When Ti2O2Te [C2, No. 5] is calculated with Meep, on r2SCAN+U, the wire-grid extinction ratio at 365 nm is 14.1 dB and the wire-grid transmittance at 365 nm is 73 %.
We ran Meep, on r2SCAN with the gap of HSE06 on half-Heusler ScNiBi and found that its wire-grid extinction ratio at 365 nm is 37.1 dB and its wire-grid transmittance at 365 nm is 63 %.
When Pb2YAgTe4 [Cmmm, No. 65] is calculated with r2SCAN+rVV10, the energy of formation is -0.73 eV/atom.
We ran HSE06 hybrid DFT on GaSiSe [R-3m, No. 166] and found that its computed least direct gap is 1.56 eV.